r2SCAN+rVV10 predicts that layered hexagonal GaN co-doped with 25 cat% Mg and 12.5 cat% Ta, held flat (0 GPa, Ga₃₀Mg₁₂Ta₆N₄₈ quasirandom supercell, single configuration) has an effective coordination number around Ga of 4.1, a mean bond distance of Ga to its bonded neighbours of 1.991 Å, an effective coordination number around Ta of 4.4, a mean bond distance of Ta to its bonded neighbours of 2.002 Å, an effective coordination number around Mg of 4.5 and a mean bond distance of Mg to its bonded neighbours of 2.098 Å.

r2SCAN+rVV10 gives monoclinic (P21/c) ZrO₂ with Ga on 3.12% of cation sites and F on 1.56% of anion sites (0 GPa, Zr₃₁GaO₆₃F quasirandom supercell, single configuration) an effective coordination number around Ga of 5.4, a mean bond distance of Ga to its bonded neighbours of 1.999 Å, an effective coordination number around Zr of 6.7, a mean bond distance of Zr to its bonded neighbours of 2.140 Å, an effective coordination number around O of 3.4 and a mean bond distance of O to its bonded neighbours of 2.135 Å.